Computed values

crystal, case, functional, WBI(Ga–N_ring), lowest Ga–O(H2O) WBI, WBI_max(Ga–OH₂)
[Ga(C5H5N)(H2O)5]³⁺(aq), "octahedral, singlet, ligand bound by 1 ring N; ligand, in any protonation state: pyridine", ωB97M-V/SMD//B3LYP-D4 with no outer waters, 0.48, 0.39, 0.40